Computed values

1. CaCoN [P42/mmc]: r²SCAN maximum on-site magnetic moment 1.40 μB, magnetisation μ_0M 0.00 T, lowest energy among non-FM spin configurations, referenced to FM -240.9 meV per magnetic atom